Calculated properties

When CH3NCH adsorbed on Rh(111) is calculated with rev-vdW-DF2, the shortest C–Rh bond length between adsorbate and surface is 1.98 Å, the shortest N–Rh bond length between adsorbate and surface is 2.05 Å, the intramolecular C–H bond length of the adsorbed species is 1.10 Å and the longest intra-adsorbate C-N bond length is 1.47 Å.